First-principles data

Formula & Symmetry & Functional & ΔH$_{f}$ [eV per atom] \\
\hline
ordered Ge$_{0.3}$Si$_{0.7}$ & R3m & r²SCAN & 0.01 \\